Formula  Symmetry  Case  Method  Remark  Result
WC (tungsten carbide)  P-6m2, #187  suspended (10-10)-oriented film, 1.26 nm in thickness,, 10 atomic planes, top and bottom surfaces differ, upper one terminated by C  PBEsol on rescaled r²SCAN geometries  functionals differ widely on its moments  density of states at the Fermi level 0.360 states/(eV atom)
Mo  Im-3m  free-standing 0.44 nm diameter [100] nanowire, 3 atoms per repeat  PBEsol on rescaled r²SCAN geometries  partly reconstructed from the ideal cut  density of states at the Fermi level 1.13 states/(eV atom)
W  Im-3m, #229  randomly distributed H interstitials, 3.0 defects per 100 lattice sites  r²SCAN on PBEsol geometries  -  density of states at the Fermi level 0.42 states/(eV atom)
Al-Nb compound Al3Nb  I4/mmm, #139  antisite mixing between the sublattices, D0_22 phase, LRO parameter η = 0.89, 1 = fully ordered, 0 = fully disordered  r²SCAN on PBEsol geometries  -  density of states at the Fermi level 0.24 states/(eV atom); energy above the perfect crystal 0.099 eV/atom